Calculated properties

| crystal | space group | functional | result |
|---|---|---|---|
| SiC4N4H10 | P2_1 | an optimally tuned hybrid (PBE-based) | calculated difference between the minimum direct gap and the fundamental gap with the optimally tuned hybrid functional 0.00 eV; short-range HFX fraction αSR (tuned) 41.2 %; spread Ω of the Wannier function used in the optimal tuning 2.41 Å² |
| Sn(OH)Br | C2/m | an optimally tuned hybrid (PBE-based, with a spin-orbit correction) | calculated difference between the minimum direct gap and the fundamental gap with the optimally tuned hybrid functional 0.03 eV |
| K2NiF4-type Ba2ZrS4 | - | an optimally tuned hybrid (PBE-based, with a spin-orbit correction) | calculated difference between the minimum direct gap and the fundamental gap with the optimally tuned hybrid functional 0.13 eV |
| half-Heusler lithium zinc arsenide | - | an optimally tuned hybrid (PBE-based, with a spin-orbit correction) | calculated difference between the minimum direct gap and the fundamental gap with the optimally tuned hybrid functional 0.00 eV |
| CuAu-ordered copper indium disulfide | - | an optimally tuned hybrid (PBE-based, with a spin-orbit correction) | calculated difference between the minimum direct gap and the fundamental gap with the optimally tuned hybrid functional 0.00 eV |
| CuIn3Se5 | P1 | an optimally tuned hybrid (PBE-based, with a spin-orbit correction) | calculated difference between the minimum direct gap and the fundamental gap with the optimally tuned hybrid functional 0.00 eV |
| BaCuScS3 | Cmcm | an optimally tuned hybrid (PBE-based, with a spin-orbit correction) | calculated difference between the minimum direct gap and the fundamental gap with the optimally tuned hybrid functional 0.24 eV |
| hexagonal YGaO3 | P63cm | an optimally tuned hybrid (PBE-based, with a spin-orbit correction) | calculated difference between the minimum direct gap and the fundamental gap with the optimally tuned hybrid functional 0.03 eV |